First-principles data

Sn2GeC9 (#156) was studied in rMS-RPBEl, where its heat of formation equals 0.91 eV atom⁻¹.
As2SnSe5 (P1) (on the lattice of Sb2SnSe5) was studied in B3PW91, where its calculated minimum direct band gap equals 2.103 eV.
Hf2TiMoN4 (#10) was studied in MACE-MPA-0 (machine-learned potential), where its heat of formation equals -1.40 eV atom⁻¹.
In5NP4 (#160) (ε_[0001] = -3%, uniaxial) was studied in SevenNet-0 (machine-learned potential) (remark: without LO-TO splitting), where its maximum zone-center phonon frequency (no LO-TO splitting) equals 469 cm-1.